DFT results

- the aqueous cleavage of the Si-O bond of Si(OH)3-OH by H3PO4, 4 further explicit waters, etchant at 1 mol/L, associative path: r²SCAN-D4/SMD//B3LYP-D4 (remark: this method missed its lab check) Gibbs energy ΔG of the Si–O bond-breaking transition state TS3 at 25 °C referenced to infinitely separated reactants 45.0 kJ mol⁻¹, product-complex free energy at 25 °C, referenced to the free reactants 6.6 kJ mol⁻¹
- monoclinic hafnium dioxide, tantalum–nitrogen defect pair (Ta_Hf–N_O), charge +1, spin 1/2, on the O site with 3 Hf at a mean 2.08 Å, about C1 symmetry, nucleus: O with 3 Hf at 2.05 to 2.13 Å, 2.79 Å from the atom with the most spin: r²SCAN on HSE06 geometries (remark: this charge is never the stable one) Voronoi spin population of the atom 0.029 electrons